Compound  Space group  Method  C_abs/V of a small sphere in water (400–700 nm) [μm²/μm³]  C_abs/V of a small sphere in water (700–1350 nm) [μm²/μm³]
Ca3RhSn  Fmmm  r2SCAN  22  4.9
Zn10YSr  #47  r2SCAN  12  6.0
AlTi2N  #166  r2SCAN  13  5.5
VRu3  Pmm2  r2SCAN  6.2  2.6
Ir5CuS8  #216  r2SCAN  9.9  8.0
Ni3Pt  Pmmm  r2SCAN  13  3.2
ZnPdTiMg  #216  r2SCAN  19  5.5
AlNi4Zr2Si3  #115  r2SCAN  14  7.3
Al3Ca4Ge  #25  r2SCAN  23  7.3
Ta2TiGe2  #127  r2SCAN  14  4.3
Ba3Pd4Si4  Immm  r2SCAN  29  7.3
Na2RbSi17  #227  r2SCAN  3.2  15
SrAg6Ga2  P4/mmm  r2SCAN  25  3.4
hafnium  #42  r2SCAN  15  5.2
Ru3Zr5  #123  r2SCAN  10  4.3
RhRuZrSc  #99  r2SCAN  14  4.9